## an isolated pair of neutral Ni and Kr atoms, lowest electronic state found, the interaction energy over the bare nuclei's repulsion
scalar-relativistic r2SCAN results
remark: not checked against measurements
screening function φ(0.25 Å): 0.177
screening function φ(0.3 Å): 0.140
screening function φ(0.35 Å): 0.108
screening function φ(0.4 Å): 0.0851
screening function φ(0.45 Å): 0.0686
screening function φ(0.5 Å): 0.0558

## isolated neutral Ga–Nb atom pair, lowest-energy electronic solution found, interaction potential in units of the bare nucleus–nucleus Coulomb energy
scalar-relativistic r2SCAN results
remark: not checked against measurements
screening function φ(1.3 Å): 0.00273
screening function φ(1.4 Å): 0.00192
screening function φ(1.5 Å): 0.00132
screening function φ(1.6 Å): 0.000882
screening function φ(1.8 Å): 0.000342
screening function φ(2 Å): 2.72e-05

## isolated neutral Cr–As atom pair, lowest-energy electronic solution found, interaction potential in units of the bare nucleus–nucleus Coulomb energy
scalar-relativistic r2SCAN results
remark: not checked against measurements
screening function φ(2 Å): -0.000249
screening function φ(2.2 Å): -0.000381

## isolated neutral Ru–Os atom pair, lowest-energy electronic solution found, interaction potential in units of the bare nucleus–nucleus Coulomb energy
scalar-relativistic r2SCAN results
remark: not checked against measurements
screening function φ(0.9 Å): 0.00731
screening function φ(1 Å): 0.00482

## isolated neutral He–Hf atom pair, lowest-energy electronic solution found, interaction potential in units of the bare nucleus–nucleus Coulomb energy
scalar-relativistic r2SCAN results
remark: not checked against measurements
screening function φ(0.35 Å): 0.111
screening function φ(0.4 Å): 0.0895
screening function φ(0.45 Å): 0.0727
screening function φ(0.5 Å): 0.0592

## an isolated pair of neutral In and Sb atoms, lowest electronic state found, the interaction energy over the bare nuclei's repulsion
scalar-relativistic r2SCAN results
remark: not checked against measurements
screening function φ(2.4 Å): -7.35e-05
screening function φ(2.6 Å): -0.000111

## isolated neutral Se–Au atom pair, lowest-energy electronic solution found, interaction potential in units of the bare nucleus–nucleus Coulomb energy
scalar-relativistic r2SCAN results
remark: not checked against measurements
screening function φ(1.4 Å): 0.00114
screening function φ(1.5 Å): 0.000724
screening function φ(1.6 Å): 0.000427
screening function φ(1.8 Å): 7.44e-05
screening function φ(2 Å): -8.8e-05
screening function φ(2.2 Å): -0.000151

## an isolated pair of neutral Hf and Au atoms, lowest electronic state found, the interaction energy over the bare nuclei's repulsion
scalar-relativistic r2SCAN results
remark: not checked against measurements
screening function φ(1 Å): 0.00363

## an isolated pair of neutral Fe and Te atoms, lowest electronic state found, the interaction energy over the bare nuclei's repulsion
scalar-relativistic r2SCAN results
remark: not checked against measurements
screening function φ(1.3 Å): 0.00281
screening function φ(1.4 Å): 0.00193
screening function φ(1.5 Å): 0.00127
screening function φ(1.6 Å): 0.000773
screening function φ(1.8 Å): 0.000147
screening function φ(2 Å): -0.000169

## isolated neutral Mg–Ge atom pair, lowest-energy electronic solution found, interaction potential in units of the bare nucleus–nucleus Coulomb energy
scalar-relativistic r2SCAN results
remark: not checked against measurements
screening function φ(1.1 Å): 0.00828
screening function φ(1.2 Å): 0.00621
screening function φ(1.3 Å): 0.00473
screening function φ(1.4 Å): 0.00361
screening function φ(1.5 Å): 0.00272
screening function φ(1.6 Å): 0.00195

## isolated neutral Cu–Tc atom pair, lowest-energy electronic solution found, interaction potential in units of the bare nucleus–nucleus Coulomb energy
scalar-relativistic r2SCAN results
remark: not checked against measurements; r2SCAN's free Tc atom has a configuration that isn't the lowest in CCSD(T)
screening function φ(1.5 Å): 0.000901
screening function φ(1.6 Å): 0.000536
screening function φ(1.8 Å): 9.17e-05
screening function φ(2 Å): -0.000123
screening function φ(2.2 Å): -0.000232

## an isolated pair of neutral K and Tl atoms, lowest electronic state found, the interaction energy over the bare nuclei's repulsion
scalar-relativistic r2SCAN results
remark: not checked against measurements; lacks spin-orbit coupling, which matters here
screening function φ(1 Å): 0.00806
screening function φ(1.1 Å): 0.00594
screening function φ(1.2 Å): 0.00441
screening function φ(1.3 Å): 0.00330
screening function φ(1.4 Å): 0.00247
screening function φ(1.5 Å): 0.00185

## isolated neutral Co–Ir atom pair, lowest-energy electronic solution found, interaction potential in units of the bare nucleus–nucleus Coulomb energy
scalar-relativistic r2SCAN results
remark: not checked against measurements; r2SCAN's free Co atom has a configuration that isn't the lowest in CCSD(T); lacks spin-orbit coupling, which matters here
screening function φ(1 Å): 0.00465
screening function φ(1.1 Å): 0.00303
screening function φ(1.2 Å): 0.00195
screening function φ(1.3 Å): 0.00123
screening function φ(1.4 Å): 0.000742
screening function φ(1.5 Å): 0.000405

## an isolated pair of neutral Sc and Hf atoms, lowest electronic state found, the interaction energy over the bare nuclei's repulsion
scalar-relativistic r2SCAN results
remark: not checked against measurements; lacks spin-orbit coupling, which matters here
screening function φ(1.6 Å): 0.000547
screening function φ(1.8 Å): 0.000142
screening function φ(2 Å): -5.66e-05
screening function φ(2.2 Å): -0.000131

## isolated neutral Te–Ir atom pair, lowest-energy electronic solution found, interaction potential in units of the bare nucleus–nucleus Coulomb energy
scalar-relativistic r2SCAN results
remark: not checked against measurements; lacks spin-orbit coupling, which matters here
screening function φ(2 Å): -4.39e-05
screening function φ(2.2 Å): -0.000131

## isolated neutral H–Cd atom pair, lowest-energy electronic solution found, interaction potential in units of the bare nucleus–nucleus Coulomb energy
scalar-relativistic r2SCAN results
remark: not checked against measurements
screening function φ(0.25 Å): 0.229
screening function φ(0.3 Å): 0.187
screening function φ(0.35 Å): 0.152
screening function φ(0.4 Å): 0.123
screening function φ(0.45 Å): 0.0990
screening function φ(0.5 Å): 0.0801

## isolated neutral C–In atom pair, lowest-energy electronic solution found, interaction potential in units of the bare nucleus–nucleus Coulomb energy
scalar-relativistic r2SCAN results
remark: not checked against measurements
screening function φ(1 Å): 0.0113
screening function φ(1.1 Å): 0.00794
screening function φ(1.2 Å): 0.00543
screening function φ(1.3 Å): 0.00356
screening function φ(1.4 Å): 0.00216
screening function φ(1.5 Å): 0.00113

## isolated neutral Cl–Fe atom pair, lowest-energy electronic solution found, interaction potential in units of the bare nucleus–nucleus Coulomb energy
scalar-relativistic r2SCAN results
remark: not checked against measurements
screening function φ(0.5 Å): 0.0677
screening function φ(0.6 Å): 0.0471
screening function φ(0.7 Å): 0.0311
screening function φ(0.8 Å): 0.0201
screening function φ(0.9 Å): 0.0135
screening function φ(1 Å): 0.00939

## isolated neutral Zn–Br atom pair, lowest-energy electronic solution found, interaction potential in units of the bare nucleus–nucleus Coulomb energy
scalar-relativistic r2SCAN results
remark: not checked against measurements
screening function φ(0.25 Å): 0.176
screening function φ(0.3 Å): 0.139
screening function φ(0.35 Å): 0.107
screening function φ(0.4 Å): 0.0845
screening function φ(0.45 Å): 0.0683
screening function φ(0.5 Å): 0.0553

## an isolated pair of neutral Kr and In atoms, lowest electronic state found, the interaction energy over the bare nuclei's repulsion
scalar-relativistic r2SCAN results
remark: not checked against measurements
screening function φ(1.3 Å): 0.00326
screening function φ(1.4 Å): 0.00243
screening function φ(1.5 Å): 0.00182
screening function φ(1.6 Å): 0.00136
screening function φ(1.8 Å): 0.000760
screening function φ(2 Å): 0.000425

## isolated neutral S–Co atom pair, lowest-energy electronic solution found, interaction potential in units of the bare nucleus–nucleus Coulomb energy
scalar-relativistic r2SCAN results
remark: not checked against measurements
screening function φ(0.5 Å): 0.0672
screening function φ(0.6 Å): 0.0465
screening function φ(0.7 Å): 0.0308

## isolated neutral Li–Zr atom pair, lowest-energy electronic solution found, interaction potential in units of the bare nucleus–nucleus Coulomb energy
scalar-relativistic r2SCAN results
remark: not checked against measurements; r2SCAN's free Zr atom has a configuration that isn't the lowest in CCSD(T)
screening function φ(2 Å): 0.000443
screening function φ(2.2 Å): -0.000169
screening function φ(2.4 Å): -0.000694

## isolated neutral F–Ni atom pair, lowest-energy electronic solution found, interaction potential in units of the bare nucleus–nucleus Coulomb energy
scalar-relativistic r2SCAN results
remark: not checked against measurements
screening function φ(0.9 Å): 0.0125
screening function φ(1 Å): 0.00767
screening function φ(1.1 Å): 0.00420
screening function φ(1.2 Å): 0.00180
screening function φ(1.3 Å): 0.000200
screening function φ(1.4 Å): -0.000841

## isolated neutral La–Lu atom pair, lowest-energy electronic solution found, interaction potential in units of the bare nucleus–nucleus Coulomb energy
scalar-relativistic r2SCAN results
remark: not checked against measurements
screening function φ(0.9 Å): 0.00712
screening function φ(1 Å): 0.00500